{"compound": "IrHf₂Si₂", "system": "(100)-oriented film, ~8 Å thick, indexed on the ordered crystal's axes", "method": "r2SCAN", "workfunction [eV]": 4.40}
{"compound": "C15 Co₂Nb", "system": "Hf_Co, 1-in-16 replacement", "method": "r2SCAN", "energy of substitution [eV]": 0.51}
{"compound": "Al₂Ti", "space_group": "Pmmn", "method": "PBEsol+DMFT", "long-time d-shell moment in the paramagnet (maximum over sites) [Bohr magnetons]": 0.199, "maximum short-time (τ = 0) d-shell moment [Bohr magnetons]": 1.663, "mass enhancement m*/m": 1.145}
{"compound": "Sc4CoZnGa2", "space_group": "R-3m", "system": "neutral Ga-on-Sc antisite (14-fold site), 32-atom cell", "method": "PBEsol", "mean density of states in a window of roughly ±0.4 eV centred on EF [states/eV per atom]": 0.571, "spin polarization around the Fermi energy [%]": 0.98, "total magnetic moment per cell [Bohr magnetons]": 1.808, "maximum atom-resolved spin moment [Bohr magnetons]": 1.039}